Calculated properties

Formula & System & Theory & Remark & Result \\
\hline
amorphous phase of In-Ga-Zn-O with 1:3:2 cation stoichiometry & O atom (bonded to 1 In and 2 Ga; 1.85 Å from the defect) at interstitial H (charge -1; as a hydroxyl; nearest metals Zn at 2.3 Å, Ga at 2.4 Å, Ga at 2.4 Å, In at 2.8 Å and In at 3.2 Å) & LAK on r2SCAN geometries & such values missed their lab check; a learned potential made the glass; metals trap two of the electrons, and in HSE06 such forms are almost never as stable as charge +1; includes a lasting rearrangement of the glass & electric quadrupole coupling constant C_Q of the O-17 nucleus 3.88 MHz \\
amorphous InGaZnO4 of low density (4.75 g/cm³) & O atom (bonded to 2 In and 1 Ga at 1.84 to 2.14 Å), defect-free, quenched sample 2 & r2SCAN with semicore states & such values missed their lab check; a learned potential made the glass & electric quadrupole coupling constant C_Q of the O-17 nucleus 4.24 MHz \\
amorphous phase of In-Ga-Zn-O with 3:1:2 cation stoichiometry & O atom (bonded to 1 In, 1 Ga and 1 Zn at 1.82 to 2.05 Å), defect-free, quenched sample 5 & DFT-r2SCAN & such values missed their lab check; a learned potential made the glass & electric quadrupole coupling constant C_Q of the O-17 nucleus 5.50 MHz; electric-field-gradient (EFG) asymmetry η 0.47 \\
amorphous phase of In-Ga-Zn-O with 2:2:1 cation stoichiometry & O atom (neighbours Zn at 1.91 Å (which has 4 O), Ga at 1.95 Å (6 O), Ga at 1.97 Å (4 O); 2.42 Å from the defect) at interstitial H (charge -1; as H on metal; nearest metals In at 1.8 Å, Ga at 1.9 Å, Zn at 3.3 Å, In at 3.4 Å and In at 3.4 Å) & DFT-r2SCAN & such values missed their lab check; a learned potential made the glass; usually not the lowest form at this charge; includes a lasting rearrangement of the glass & electric quadrupole coupling constant C_Q of the O-17 nucleus 5.07 MHz; electric-field-gradient (EFG) asymmetry η 0.70 \\
a-InZnO (In:Zn = 1:3) & O atom (bonded to 1 In and 3 Zn; 3.89 Å from the defect) at an O vacancy (charge 0; the missing O was bonded to 1 In and 3 Zn; nearest metals Zn at 1.7 Å, In at 1.9 Å, Zn at 1.9 Å, Zn at 2.2 Å and Zn at 3.0 Å) & DFT-r2SCAN & such values missed their lab check; a learned potential made the glass; it may ionize in a larger cell & electric quadrupole coupling constant C_Q of the O-17 nucleus 2.66 MHz; electric-field-gradient (EFG) asymmetry η 0.54 \\
amorphous In-Ga-Zn oxide (In:Ga:Zn = 10:1:1) & O atom (bonded to 4 In; 3.13 Å from the defect) at an O vacancy holding one H (charge -1; as H on metal; the missing O was bonded to 4 In; nearest metals In at 2.2 Å, In at 2.2 Å, In at 2.2 Å, In at 2.3 Å and In at 3.6 Å) & HSE06 on r2SCAN geometries & such values missed their lab check; a learned potential made the glass; it may ionize in a larger cell; metals trap two of the electrons, and in HSE06 such forms are almost never as stable as charge +1; the sign means little, as η is near 1 & electric quadrupole coupling constant C_Q of the O-17 nucleus 1.72 MHz \\
amorphous phase of In-Ga-Zn-O with 4:2:3 cation stoichiometry & O atom (bonded to 1 In and 3 Zn at 1.89 to 2.18 Å), defect-free, quenched sample 3 & DFT-r2SCAN & such values missed their lab check; a learned potential made the glass & electric quadrupole coupling constant C_Q of the O-17 nucleus 2.40 MHz; electric-field-gradient (EFG) asymmetry η 0.69 \\
amorphous phase of In-Ga-Zn-O with 1:3:6 cation stoichiometry & O atom (bonded to 1 In, 1 Ga and 1 Zn; to 2 In, 1 Ga and 1 Zn without the defect; 3.18 Å from the defect) at an O vacancy holding one H (charge -1; as H on metal; the missing O was bonded to 2 In, 1 Ga and 1 Zn; nearest metals In at 2.0 Å, Zn at 2.0 Å, Ga at 2.5 Å, In at 2.6 Å and Zn at 3.1 Å) & DFT-r2SCAN & such values missed their lab check; a learned potential made the glass; the structure isn't a minimum in HSE06; metals trap two of the electrons, and in HSE06 such forms are almost never as stable as charge +1; includes a lasting rearrangement of the glass; the sign means little, as η is near 1 & electric quadrupole coupling constant C_Q of the O-17 nucleus -3.77 MHz; electric-field-gradient (EFG) asymmetry η 0.93 \\
amorphous In-Ga oxide (In:Ga = 1:1) & O atom (bonded to 4 In; 3.04 Å from the defect) at an O vacancy (charge +2; the missing O was bonded to 3 In; nearest metals In at 1.9 Å, In at 2.3 Å, In at 2.4 Å, In at 3.1 Å and Ga at 3.2 Å) & LAK on r2SCAN geometries & such values missed their lab check; a learned potential made the glass & electric quadrupole coupling constant C_Q of the O-17 nucleus 1.49 MHz \\
In$_{2}$O$_{3}$ in the amorphous state & O atom (bonded to 4 In; 3.28 Å from the defect) at an O vacancy holding one H (charge +1; as H on metal; the missing O was bonded to 4 In; nearest metals In at 1.8 Å, In at 2.6 Å, In at 2.6 Å, In at 3.6 Å and In at 3.6 Å) & DFT-r2SCAN & such values missed their lab check; a learned potential made the glass; includes a lasting rearrangement of the glass & electric quadrupole coupling constant C_Q of the O-17 nucleus -1.75 MHz; electric-field-gradient (EFG) asymmetry η 0.83 \\
amorphous phase of In-Ga-Zn-O with 5:1:6 cation stoichiometry & O atom (bonded to 1 In and 2 Zn; to 2 In and 2 Zn without the defect; 2.96 Å from the defect) at an O vacancy (charge +2; the missing O was bonded to 1 In, 1 Ga and 1 Zn; nearest metals Zn at 2.4 Å, Ga at 2.7 Å, In at 2.8 Å, Zn at 3.2 Å and Zn at 3.3 Å) & HSE06 on r2SCAN geometries & such values missed their lab check; a learned potential made the glass & electric quadrupole coupling constant C_Q of the O-17 nucleus 3.79 MHz \\
a-InGaO (In:Ga = 3:1) & O atom (bonded to 3 In and 1 Ga; 3.77 Å from the defect) at interstitial H (charge -1; as a hydroxyl; nearest metals In at 2.6 Å, In at 2.8 Å, In at 2.8 Å, In at 2.9 Å and Ga at 3.0 Å) & LAK on r2SCAN geometries & such values missed their lab check; a learned potential made the glass; the structure isn't a minimum in HSE06; it may ionize in a larger cell; metals trap two of the electrons, and in HSE06 such forms are almost never as stable as charge +1; includes a lasting rearrangement of the glass & electric quadrupole coupling constant C_Q of the O-17 nucleus -2.66 MHz \\
amorphous phase of In-Ga-Zn-O with 3:1:1 cation stoichiometry & O atom (bonded to 2 In and 1 Zn; 3.22 Å from the defect) at an O vacancy holding two H (charge 0; as two H on metals; the missing O was bonded to 3 In; nearest metals In at 2.0 Å, In at 2.2 Å, In at 2.5 Å, Zn at 2.6 Å and In at 3.6 Å) & DFT-r2SCAN & such values missed their lab check; a learned potential made the glass & electric quadrupole coupling constant C_Q of the O-17 nucleus -4.71 MHz; electric-field-gradient (EFG) asymmetry η 0.75 \\
amorphous phase of In-Ga-Zn-O with 1:1:2 cation stoichiometry & O atom (bonded to 4 Zn; 2.49 Å from the defect) at an O vacancy holding two H (charge +2; as one H on metal and a hydroxyl; the missing O was bonded to 1 In and 3 Zn; nearest metals Zn at 2.0 Å, Zn at 2.0 Å, In at 2.1 Å, Zn at 2.4 Å and Zn at 3.6 Å) & LAK on r2SCAN geometries & such values missed their lab check; a learned potential made the glass & electric quadrupole coupling constant C_Q of the O-17 nucleus 1.60 MHz \\
amorphous phase of In-Ga-Zn-O with 2:1:2 cation stoichiometry & O atom (bonded to 1 In and 3 Zn; 3.25 Å from the defect) at interstitial H (charge -1; as a hydroxyl; nearest metals Ga at 2.4 Å, Zn at 2.4 Å, Zn at 2.6 Å, Zn at 2.7 Å and Zn at 2.9 Å) & LAK on r2SCAN geometries & such values missed their lab check; a learned potential made the glass; metals trap two of the electrons, and in HSE06 such forms are almost never as stable as charge +1; includes a lasting rearrangement of the glass & electric quadrupole coupling constant C_Q of the O-17 nucleus 3.91 MHz \\
a-InZnO (In:Zn = 1:2) & O atom (bonded to 2 In and 1 Zn; 3.07 Å from the defect) at an O vacancy (charge 0; the missing O was bonded to 3 In and 1 Zn; nearest metals In at 1.2 Å, Zn at 2.1 Å, In at 2.3 Å, In at 3.1 Å and In at 3.2 Å) & LAK on r2SCAN geometries & such values missed their lab check; a learned potential made the glass; the structure isn't a minimum in HSE06 & electric quadrupole coupling constant C_Q of the O-17 nucleus -3.26 MHz \\
a-InGaO (In:Ga = 2:1) & O atom (bonded to 3 In and 1 Ga at 1.97 to 2.25 Å), defect-free, quenched sample 2 & HSE06 on r2SCAN geometries & such values missed their lab check; a learned potential made the glass & electric quadrupole coupling constant C_Q of the O-17 nucleus 2.29 MHz \\
amorphous phase of In-Ga-Zn-O with 1:2:1 cation stoichiometry & O atom (bonded to 1 In and 2 Ga at 1.82 to 2.13 Å), defect-free, quenched sample 2 & r2SCAN with semicore states & such values missed their lab check; a learned potential made the glass & electric quadrupole coupling constant C_Q of the O-17 nucleus 4.85 MHz \\
a-InZnO (In:Zn = 1:5) & O atom (bonded to 4 Zn; 3.64 Å from the defect) at interstitial H (charge -1; as H on metal; nearest metals Zn at 1.6 Å, Zn at 1.9 Å, Zn at 2.4 Å, Zn at 2.4 Å and Zn at 2.9 Å) & LAK on r2SCAN geometries & such values missed their lab check; a learned potential made the glass; usually not the lowest form at this charge & electric quadrupole coupling constant C_Q of the O-17 nucleus 3.13 MHz \\
amorphous phase of In-Ga-Zn-O with 2:1:1 cation stoichiometry & O atom (bonded to 3 In and 1 Zn; 2.39 Å from the defect) at an O vacancy holding two H (charge 0; as two H on metals; the missing O was bonded to 4 In; nearest metals In at 1.9 Å, In at 2.4 Å, In at 2.6 Å, In at 3.5 Å and In at 3.6 Å) & HSE06 on r2SCAN geometries & such values missed their lab check; a learned potential made the glass; includes a lasting rearrangement of the glass & electric quadrupole coupling constant C_Q of the O-17 nucleus -1.09 MHz \\
Ga$_{2}$O$_{3}$ in the amorphous state & O atom (bonded to 3 Ga at 1.88 to 1.97 Å), defect-free, quenched sample 1 & DFT-r2SCAN & such values missed their lab check; a learned potential made the glass & electric quadrupole coupling constant C_Q of the O-17 nucleus 3.58 MHz; electric-field-gradient (EFG) asymmetry η 0.56 \\